First-principles data

aqueous [Pb(NH3)2(H2O)2]²⁺, seesaw, singlet by B3LYP-D4/C-PCM with 12 explicit outer waters -> mean bond length from Pb to ammonia 2.457 Å, mean bond length from Pb to water 2.572 Å, number of hydrogen bonds donated to the outer waters 6, number of hydrogen bonds accepted from the outer waters 1
[Pb(NH3)2(OH)(H2O)2]+ (solvent: water), square pyramidal, singlet by B3LYP-D4/C-PCM with 12 explicit outer waters -> mean bond length from Pb to ammonia 2.549 Å, mean bond length from Pb to hydroxide 2.279 Å, mean bond length from Pb to water 2.848 Å, number of hydrogen bonds donated to the outer waters 6, number of hydrogen bonds accepted from the outer waters 3